DFT results

Co1 O2 Rb1 (No. 194) by mBEEF => theoretical smallest direct gap 2.181 eV